{"compound": "LiTaSe₂", "space_group": "R3m, #160", "method": "DFT (r2SCAN)", "volume [Å³ per atom]": 18}
{"compound": "calcium chloride", "space_group": "Fm3̄m, #225", "method": "DD-r2SCANH", "excess of the least direct gap over the band gap by DD-r2SCANH [eV]": 0.00}
{"compound": "YCI", "space_group": "C2/m", "method": "r2SCAN+rVV10", "energy of formation [eV per atom]": -1.1}
{"compound": "Gd₂CCl₂", "space_group": "P3̄m1, #164", "method": "DFT-PBE", "net moment [μB per atom]": 2.8}